Calculated properties

Ir3InAl2 (P4/mmm); DFT (LDA); density of states within about 0.4 eV of the Fermi level: 0.252 states/eV per atom
SrAu3Si2 (#2); BLYP; density of states within about 0.4 eV of the Fermi level: 0.374 states/eV per atom